Calculated properties

We ran r2SCAN on HSE06 geometries on H in an interstitial position paired with a Ga-site vacancy in wurtzite gallium mononitride (charge -1, spin 1/2, about C1 symmetry, nucleus: Ga with 4 N at 1.93 to 1.96 Å, 1.93 Å from the atom with the most spin) (remark: the isotropic part lacks core polarization; in a test radical the isotropic part was over 25% off the all-electron value) and found that its gallium-69 contact hyperfine constant is -99.0 MHz and its axial hyperfine coupling constant b of ⁶⁹Ga (with A∥ = a + 2b) is 1.16 MHz. We ran PBEsol on HSE06 geometries on a native O interstitial in β-gallium sesquioxide (C2/m) (charge +1, spin 1/2, about C1 symmetry, nucleus: Ga with 4 O at 1.79 to 2.05 Å, 2.39 Å from the atom with the most spin) (remark: the isotropic part lacks core polarization) and found that its gallium-69 contact hyperfine constant is -5.93 MHz and its axial hyperfine coupling constant b of ⁶⁹Ga (with A∥ = a + 2b) is 1.27 MHz. We ran DD-PBE0 on HSE06 geometries on a native O interstitial paired with a Ga antisite on the Zn site in indium gallium zinc oxide (P2/m) (Ga and Zn ordered in rows, charge 0, spin 1/2, about C1 symmetry, nucleus: Ga with 5 O at 1.88 to 1.92 Å, part of the defect, 1.88 Å from the atom with the most spin) (remark: this charge is never the stable one; the isotropic part lacks core polarization) and found that its gallium-69 contact hyperfine constant is -106 MHz and its axial hyperfine coupling constant b of ⁶⁹Ga (with A∥ = a + 2b) is 2.34 MHz.